r²SCAN predicts that PtPdGeSi [P21/m, no. 11] has a shortest center-to-vertex distance in the Si coordination polyhedron of 2.408 Å and a longest Si–neighbour distance in the first coordination sphere of 2.588 Å.
GGA-PBEsol gives Ga7Te10 [R32] a direction-averaged hole mass m_h (harmonic mean) of 1.534 m_0.